[r2SCAN] InGaZnO₄ in a low-density amorphous state at 4.75 g/cm³, In atom (neighbours O at 2.02, 2.04, 2.16, 2.21 and 2.41 Å; nearest metal Ga at 3.11 Å; 4.9 Å from the defect) at an O vacancy (charge +1; the missing O was bonded to 1 In and 3 Zn; nearest metals In at 2.1 Å, Zn at 2.1 Å, Zn at 2.4 Å, Zn at 3.0 Å and Zn at 3.1 Å) (remark: a learned potential made the glass; it may ionize in a larger cell; this form is never the stable one in HSE06): net s spin on the atom (in its PAW sphere) = 0.004 electrons, net p spin on the atom (in its PAW sphere) = 0.003 electrons, net d spin on the atom (in its PAW sphere) = 0.001 electrons